Calculated properties

Task: estimate the RPBE result for P at a Σ = 13 (510)[001] symmetric tilt GB in body-centred cubic Mo (one solute per 0.76 nm² of boundary area) (remark: the same calculation in r2SCAN missed its lab check).
Answer: segregation energy at the most stable site, relative to a substitutional site in bulk Mo (negative = favorable segregation) -2.30 eV